DFT results

DFT-PBEsol predicts that a neutral Sr-site vacancy (VSr) in Sr$_{2}$IrGaO$_{6}$ (space group C2/m) (30-atom cell, chemical potentials of the pure elements) (remark: doubtful: two programs disagree under PBEsol) has an energy of formation of 6.78 eV.